Calculated properties

[HSE06+D3(BJ)] oxygen dangling bond (two hafnium neighbors) with added hydrogen close to the interface of amorphous HfO2 on single-layer WSe2, 1.1 Å into the amorphous HfO2 from interface 1 (remark: one site in one model; a lower structure may be missing; not checked against measurements): binding energy (positive if bound) relative to interstitial H 5.3 Å into the amorphous HfO2 (Fermi level at the VBM of monolayer WSe2) = 0.94 eV, binding energy (positive if bound) relative to interstitial H 5.3 Å into the amorphous HfO2 (Fermi level at mid-gap of monolayer WSe2) = 0.94 eV, binding energy (positive if bound) relative to interstitial H 5.3 Å into the amorphous HfO2 (Fermi level at the CBM of monolayer WSe2) = 0.47 eV